DFT results

Zr3Se (space group P42/n), (111) surface / r2SCAN / surface energy γ 1.5 J/m2
ScMoSi (scandium molybdenum silicide) (space group P-62m), (11-20) surface / r2SCAN / surface energy γ 2.0 J/m2